Ti5NbAl6 intermetallic [Immm, orthorhombic], (001)-oriented surface, 11.9 Å film by rev-vdW-DF2 -> average DOS within approximately ±0.2 eV of the Fermi level 0.810 states/eV per atom
TaVMoC2 [R3m], (11-20) surface, 4.5 Å film by HSE06 hybrid DFT -> average DOS within approximately ±0.2 eV of the Fermi level 0.292 states/eV per atom
barium magnesium copper arsenide (BaMgCuAs2) [I-4m2, tetragonal] by DFT (PBEsol) -> average DOS within approximately ±0.2 eV of the Fermi level 0.455 states/eV per atom
Ba4CaZn [P4/mmm], (101) surface, 8.0 Å film by DFT-LDA -> average DOS within approximately ±0.2 eV of the Fermi level 1.958 states/eV per atom
scandium silver germanide (ScAgGe) [P-6m2, hexagonal], (11-20)-oriented surface, 4.3 Å film by DFT (PBEsol) -> average DOS within approximately ±0.2 eV of the Fermi level 0.824 states/eV per atom
Hf2ZrIn3 intermetallic [Cmmm, orthorhombic], (010)-oriented surface, 13.1 Å film by WC -> average DOS within approximately ±0.2 eV of the Fermi level 0.709 states/eV per atom
zinc indium antimonide (Zn2InSb2) [P-3m1, trigonal] by r2SCAN meta-GGA -> average DOS within approximately ±0.2 eV of the Fermi level 0.321 states/eV per atom
calcium cobalt silicide (CaCoSi) [P4/nmm, tetragonal] by r2SCAN meta-GGA -> average DOS within approximately ±0.2 eV of the Fermi level 0.511 states/eV per atom